monoclinic In₂SrBa₂As₃P in Cm, No. 8 by DFT-PBEsol → volume 28.6 Å³/atom
r-BN, biaxially strained by -1.5% in the (0001) plane by rev-vdW-DF2 → energy relative to the unstrained cell 14.21 meV/atom, mean in-plane stress, positive in tension -17.47 GPa
Cd4Hg2Se2Te3S in C2 by r²SCAN+D3(BJ) → electron effective mass 0.06 m_e
AlPS4 in I-4 by DFT-PBEsol → density 2.351 g/cm³, mean distance to the nearest neighbour 2.092 Å, lattice constant a 5.529 Å, lattice constant c 8.606 Å, mean distance from the S site to its first shell of neighbours 2.055 Å
rhombohedral Al₅Ga₂P₄Sb₃ in R3m, No. 160, (112̄0) plane strained biaxially by +4.5%, remaining dimensions unchanged by DFT (r2SCAN) → mean distance to the nearest neighbour 2.508 Å, shortest distance from Sb to its first shell of neighbours 2.630 Å, longest distance from Sb to its first shell of neighbours 2.784 Å
rhombohedral Mg₂Be₂Se₃Te in R3m, No. 160 by DFT (r2SCAN) → lowest optical phonon at the zone centre (negative if imaginary) 29.23 cm⁻¹
monoclinic Zn₃Hg₃SeS₃Te₂ in Cm, No. 8 by Stillinger-Weber (force field) → transverse speed of sound in a polycrystal 1.970 km/s, elastic Debye temperature 223.1 K
monoclinic ZrS₂ in C2/m, No. 12 by r²SCAN+D3(BJ) → volume 22.6 Å³/atom